First-principles data

[optB86b-vdW] SnGa2Cl8 [C2/m]: net moment = 0.0 μB per atom
[r²SCAN] HfCo6Ge6 [P6/mmm]: net moment = 0.0 μB per atom
[r²SCAN+rVV10] CaBi2Cl2 [P-3m1]: net moment = 0.0 μB per atom
[r²SCAN+rVV10] chalcopyrite silver gallium telluride: net moment = 0.0 μB per atom